DFT results

| formula | space group | system | method | remark | vertical photoluminescence energy for electron capture at charge 0 [eV] |
|---|---|---|---|---|---|
| monoclinic HfO2 | P21/c | In on Hf's site, net spin 1 μB at charge 0 and 0 μB at charge -1 | hybrid DFT (HSE06) | the same atoms are lower as another defect; such energies were too low in their lab check | 3.63 |